{"formula": "KNa2SbSeS3", "sg": "Cm, no. 8", "xc": "r²SCAN", "mean distance d_avg of the 18 nearest atoms from the K site [Å]": 3.853}